formula, symmetry, system, functional, remark, result
a-HfO2 with OH coverage of 6.7 nm⁻², -, "O atom (bonded to C and Al, and to Hf of the surface) of intact adsorbed AlMe2(OiPr), surface coverage 0.84 nm⁻²", r2SCAN+rVV10, "one small patch, and a learned potential made the glass", "length of the O–C bond 1.43 Å; length of the O–Al bond 1.83 Å; adsorbate–substrate bond distance d(O–Hf) 2.23 Å; height along the surface normal, measured from the adsorbate-free slab's topmost heavy atom -1.4 Å"
"F-Si(100) surface (2×1, 1 F on each dimer atom)", -, "etch step (*Si)2SiF2 + H2O(g) → (*Si)SiF2(OH) + *SiH (H2O breaking the Si-Si back bond; once the site has reacted with 1 F2), cell area 1.18 nm²", r2SCAN+rVV10, -, Si-O distance at the transition state (a bond that the reaction forms) 1.78 Å; Si-H distance at the transition state (a bond that the reaction forms) 2.37 Å; scissile O–H bond length in the transition structure 0.99 Å; scissile Si–Si bond length in the transition-state geometry 3.32 Å
NiAl, Pm-3m, "free-standing 0.91 nm diameter [100] nanowire, 16 atoms per repeat, as Al8Ni8", r2SCAN, "magnetic here, unlike the bulk, perhaps spuriously", average relaxation-induced bond strain with respect to the ideal as-cut geometry -1.3 %; maximum transverse internuclear separation d_max in the wire 8.2 Å
aniline adsorbed on bare monoclinic ZrO2(-111), -, "molecular adsorption, coverage 0.75 nm⁻²", r2SCAN+rVV10, -, net charge of the adsorbed species by Bader partitioning 0.07 e; vacuum energy level shift on adsorption -0.64 eV
aqueous HO2⁻ etch step that breaks the Ti-O bond of the TiO2 model cluster Ti(OH)3-OTi(OH)3 but not the etchant's O-O bond, -, "3 additional explicit water molecules, 1 M etchant, pathway in which the metal first binds the incoming group", r2SCAN-D4/SMD//B3LYP-D4, "this method missed its lab check; the metal has fewer neighbors than in many solids, so may react far more easily than its film; the metal may hold too few waters; ωB97M-V's barriers on metals are below measured ones; forms with a further bridge, which can be much lower, were left out", "activation free energy at 25 °C (largest rise from the reactants or any earlier minimum) 52.9 kJ mol⁻¹; log₁₀(k_TST/s⁻¹) per bond (25 °C, [etchant] = 1 M) 3.5"
a single Co adatom on Co(0001) with Ni in a quarter of its top layer, -, -, RPBE, the added element's arrangement is assumed, d_min(adatom–Co) at the lowest-energy adsorption site 2.28 Å; elevation above the unadsorbed surface's outermost atom at the energetically lowest site 1.68 Å; Bader partial charge at the energetically preferred site 0.06 e; unsigned Hirshfeld spin moment of the adatom in its ground-state adsorption site 2.16 μB
amorphous InGaZnO4, -, "O atom (bonded to 2 In and 2 Zn at 2.00 to 2.18 Å), pristine, quenched model 7", r2SCAN, "such values missed their lab check; a learned potential made the glass; the sign means little, as η is near 1", ¹⁷O C_Q 3.49 MHz; electric field gradient asymmetry parameter 0.90
a-In–Ga–Zn–O with cation ratio In:Ga:Zn = 5:1:6, -, "O atom (bonded to 2 In and 2 Zn at 1.97 to 2.33 Å), pristine, quenched model 2", r2SCAN, "such values missed their lab check; a learned potential made the glass; the sign means little, as η is near 1", ¹⁷O C_Q 2.17 MHz; electric field gradient asymmetry parameter 0.91